Simulation summary

We ran DFT-PBEsol on As on O's site in monoclinic ZrO2 (P21/c) (threefold O site, charge +5, As relaxed off the site, like an interstitial beside a vacancy) and found that its As–Zr distance for the 2nd nearest Zr atom among the neighbors of As and of its initial site is 3.00 angstrom, its As–Zr stretching force constant for the 2nd nearest Zr atom among the neighbors of As and of its initial site is 5.6 eV/Å², its distance r(As–Zr) to the 3rd nearest of the Zr atoms adjacent to As or to its site before relaxation is 3.18 angstrom, its stretching constant k(As–Zr) for the 3rd nearest Zr among atoms neighboring As or its starting site is 3.1 eV/Å², its arsenic–oxygen separation for the 6th closest O in the combined coordination environment of As and its unrelaxed site is 3.20 angstrom and its As–O stretching force constant for the 6th nearest O among the neighbors of As and of its initial site is -0.7 eV/Å².